DFT results

- polycrystalline face-centred cubic Ag wire with a 1-nm nonconductive liner, trench twice as deep as wide, 295 K, diffuse walls, grain length a third of the conductor's width: PBEsol + a Boltzmann-Landauer line model (remark: not checked against measurements; some of the line model's inputs missed their lab checks; the grain boundaries' resistance may not be converged; the grain boundaries' resistance may depend on the cell) per-length wire resistance in a 12 nm wide trench 570 Ω/μm
- polycrystalline L12 Al3Sc interconnect line with a 0.5 nm nonconducting liner, trench twice as deep as wide, 295 K, diffuse (p = 0) walls, grain length equal to conductor width: LAK + a Boltzmann-Landauer line model (remark: not checked against measurements; some of the line model's inputs missed their lab checks; the grain boundaries' resistance may depend on the cell) per-length wire resistance in a 8 nm wide trench 4270 Ω/μm, per-length wire resistance in a 10 nm wide trench 2140 Ω/μm, per-length wire resistance in a 15 nm wide trench 640 Ω/μm, per-length wire resistance in a 20 nm wide trench 281 Ω/μm, per-length wire resistance in a 50 nm wide trench 24.5 Ω/μm
- polycrystalline fcc Ir interconnect line with no liner, trench twice as deep as wide, 295 K, diffuse (p = 0) walls, grain length equal to conductor width: PBEsol+SOC + a Boltzmann-Landauer line model (remark: not checked against measurements; some of the line model's inputs missed their lab checks) per-length wire resistance in a 8 nm wide trench 1270 Ω/μm, per-length wire resistance in a 10 nm wide trench 697 Ω/μm, per-length wire resistance in a 15 nm wide trench 242 Ω/μm, per-length wire resistance in a 20 nm wide trench 117 Ω/μm, per-length wire resistance in a 50 nm wide trench 13.3 Ω/μm
- polycrystalline C54 TiSi2 interconnect line with a 0.5 nm nonconducting liner, trench twice as deep as wide, 295 K, diffuse (p = 0) walls, grain length equal to conductor width: PBEsol + a Boltzmann-Landauer line model (remark: not checked against measurements; some of the line model's inputs missed their lab checks) per-length wire resistance in a 8 nm wide trench 4860 Ω/μm, per-length wire resistance in a 10 nm wide trench 2470 Ω/μm, per-length wire resistance in a 15 nm wide trench 767 Ω/μm, per-length wire resistance in a 20 nm wide trench 348 Ω/μm, per-length wire resistance in a 50 nm wide trench 33.9 Ω/μm
- a polycrystalline fcc Cu interconnect line with a 1 nm nonconducting liner, trench twice as deep as wide, 295 K, diffuse walls, grain length a third of the conductor's width: LAK + a Boltzmann-Landauer line model (remark: not checked against measurements; some of the line model's inputs missed their lab checks; the grain boundaries' resistance may not be converged; the grain boundaries' resistance may depend on the cell) per-length wire resistance in a 12 nm wide trench 538 Ω/μm
- a polycrystalline C11b WSi2 interconnect line with a 1 nm nonconducting liner, trench twice as deep as wide, 295 K, diffuse walls, grain length three times the conductor's width: LAK + a Boltzmann-Landauer line model (remark: not checked against measurements; some of the line model's inputs missed their lab checks; the grain boundaries' resistance may depend on the cell; the grain boundaries' resistance may not be converged; another form of a grain boundary would change it) per-length wire resistance in a 12 nm wide trench 4880 Ω/μm
- polycrystalline bcc W interconnect line with a 2 nm nonconducting liner, trench twice as deep as wide, 295 K, diffuse (p = 0) walls, grain length equal to conductor width: PBEsol + a Boltzmann-Landauer line model (remark: not checked against measurements; some of the line model's inputs missed their lab checks) per-length wire resistance in a 10 nm wide trench 3410 Ω/μm, per-length wire resistance in a 15 nm wide trench 735 Ω/μm, per-length wire resistance in a 20 nm wide trench 282 Ω/μm, per-length wire resistance in a 50 nm wide trench 20.5 Ω/μm
- polycrystalline CsCl-type IrAl interconnect line with a 1 nm nonconducting liner, trench twice as deep as wide, 295 K, diffuse walls, no grain boundaries: r2SCAN + a Boltzmann-Landauer line model (remark: not checked against measurements; some of the line model's inputs missed their lab checks; the functionals differ widely on the bulk resistivity) per-length wire resistance in a 12 nm wide trench 986 Ω/μm